Task: estimate the r2SCAN+rVV10 result for the reaction Hf-O + H2S → Hf-SH + H-O of one molecule with one Hf-O bond in HfSiO4 (amorphous) (transition state at one 2.09 Å bond chosen for its low TS energy, attacked Hf coordinated by 6 O, leaving O by 3 Hf at 97° and 151° to that bond) (remark: a learned potential made the glass; other bonds change too; the attacked bond doesn't fully break).
Answer: imaginary frequency ν‡ with the rest of the glass network frozen 673 cm^-1, r(Hf_attacked–O_leaving) 2.19 Å, distance between the attacked Hf and the S of the molecule 2.76 Å, distance between the S of the molecule and the transferred H 1.61 Å and internuclear distance r from the migrating H to the leaving-group O 1.25 Å

Q: What does r2SCAN+rVV10 give for the reaction Se-Se + CH3OH → Se-OCH3 + H-Se of one molecule with one Se-Se bond in GeSe2 (amorphous) (at one 2.34 Å bond picked as typical, with the attacked Se bonded to 1 Se and 1 Ge, and the leaving Se to 1 Se and 1 Ge at an angle of 98° to the bond, at the transition state) (remark: a learned potential made the glass; other bonds change too)?
A: The imaginary frequency ν‡ with the rest of the glass network frozen is 518 cm^-1, the attacked selenium to leaving selenium distance is 3.29 Å, the distance between the attacked Se and the O of the molecule is 1.94 Å, the distance between the O of the molecule and the transferred H is 1.29 Å and the internuclear distance r from the migrating H to the leaving-group Se is 1.68 Å.